Formula  Method  Remark  Result
film of cubic Sc3InN (110) on hexagonal calcium monophosphide (10-10)  r²SCAN+rVV10  this method failed a lab check: work of separation  work of separation 2.00 J/m²
film of cubic magnesium oxide (100) on orthorhombic KAs (001)  r²SCAN+rVV10  -  work of separation 0.293 J/m²; shortest distance across 2.67 Å; interface dipole 0.827 eV
film of monoclinic barium orthotitanate (10-1) on cubic sodium oxide (110)  r²SCAN+rVV10  -  work of separation 0.908 J/m²; shortest distance across 2.22 Å; interface dipole 0.638 eV
film of orthorhombic Bi2TeO6 (110) on rhombohedral RbErO2 (10-11)  r²SCAN+rVV10  -  work of separation 0.966 J/m²; shortest distance across 2.19 Å; interface dipole 2.06 eV
film of tetragonal barium hydride chloride (001) on cubic strontium titanate (100)  r²SCAN+rVV10  -  work of separation 0.395 J/m²; shortest distance across 2.64 Å; interface dipole 0.203 eV
film of orthorhombic BiTi8O7 (010) on hexagonal BaAgP (0001)  r²SCAN+rVV10  this method failed a lab check: work of separation  work of separation 1.00 J/m²
film of orthorhombic neodymium scandate (100) on cubic silicon (100), lattice match 2  r²SCAN+rVV10  -  work of separation 1.60 J/m²; shortest distance across 1.71 Å; interface dipole -1.79 eV
film of tetragonal tungsten disilicide (110) on cubic lutetium monosulfide (100)  r²SCAN+rVV10  -  work of separation 2.13 J/m²; shortest distance across 2.83 Å; contact potential 1.87 eV
film of cubic scandium oxide (110) on cubic boron nitride (110)  r²SCAN+rVV10  -  work of separation 2.03 J/m²; shortest distance across 1.50 Å; interface dipole -3.18 eV
film of cubic holmium monotelluride (100) on cubic YNi2 (111)  r²SCAN+rVV10  -  work of separation 1.87 J/m²; shortest distance across 2.54 Å; contact potential -0.251 eV
film of orthorhombic SrGd2O4 (100) on hexagonal molybdenum ditelluride (0001)  r²SCAN+rVV10  -  work of separation 0.374 J/m²; shortest distance across 3.38 Å; interface dipole -0.625 eV
Pd(001) on La2SiO5(−101) (X1 oxyorthosilicate structure)  r²SCAN+rVV10  this method failed a lab check: a work of adhesion's change between two substrates  work of separation 1.18 J/m²; work of adhesion (at most twice the metal's surface energy) 1.18 J/m²; contact angle 116 degrees